Calculated properties

SrInF5 (space group C2/c)
functional: DFT-r2SCAN
Sr-projected mean phonon frequency: 138 cm⁻¹
In-projected mean phonon frequency: 179 cm⁻¹
F-projected mean phonon frequency: 290 cm⁻¹

KZnP (space group P6_3/mmc)
functional: DFT-r2SCAN
K-projected mean phonon frequency: 117 cm⁻¹
Zn-projected mean phonon frequency: 152 cm⁻¹
P-projected mean phonon frequency: 246 cm⁻¹

SrAu2P4 (space group Fddd)
functional: DFT-r2SCAN
Sr-projected mean phonon frequency: 78 cm⁻¹
Au-projected mean phonon frequency: 84 cm⁻¹
P-projected mean phonon frequency: 298 cm⁻¹

CoCrF6 (space group P-1)
functional: r²SCAN+U
Co-projected mean phonon frequency: 275 cm⁻¹
Cr-projected mean phonon frequency: 334 cm⁻¹
F-projected mean phonon frequency: 316 cm⁻¹

Cu3Au-type Zr3In
functional: DFT-r2SCAN
Zr-projected mean phonon frequency: 140 cm⁻¹
In-projected mean phonon frequency: 127 cm⁻¹

Y2Pd2O5 (space group P4_2/m)
functional: DFT-r2SCAN
Y-projected mean phonon frequency: 170 cm⁻¹
Pd-projected mean phonon frequency: 206 cm⁻¹
O-projected mean phonon frequency: 441 cm⁻¹

MgZnCoF6 (space group P-31c)
functional: r²SCAN+U
Mg-projected mean phonon frequency: 322 cm⁻¹
Zn-projected mean phonon frequency: 191 cm⁻¹
Co-projected mean phonon frequency: 221 cm⁻¹
F-projected mean phonon frequency: 302 cm⁻¹

MgHgSn2As4 (space group I-4)
functional: r²SCAN+rVV10
average phonon frequency: 154 cm⁻¹
Debye temperature ΘD based on the mean phonon frequency ⟨ω⟩: 295 K
widest phononic band gap: 50 cm⁻¹
zero-point energy (ZPE): 28.6 meV per atom
specific heat cv at 298 K: 0.247 J/g·K